First-principles data

DFT-r2SCAN gives Ta at the Cu(111)/TaN(0001) coincidence interface with N-terminated WC-type TaN (area per solute 0.66 nm², supercell with 4:3 surface cells, rotation angle 30°, in-plane strains in TaN of -0.6% and -0.6%) (remark: not checked against measurements; an idealized interface, with no sites tried inside the TaN; the two sides sheared, so it depends on the coverage) an E$_{seg}$ at the most favorable segregation site, relative to a substitutional site in bulk Cu (negative if bound) of -3.03 eV.
DFT-r2SCAN gives Cl segregated at the Σ5 (310)[001] symmetric tilt grain boundary in fcc Cu (solute at the most compressed Cu site of the GB, 1 atom per 0.81 nm²) (remark: this method missed its lab check) a ΔE$_{seg}$ (bulk Cu substitutional reference, negative = exothermic segregation) of -0.88 eV.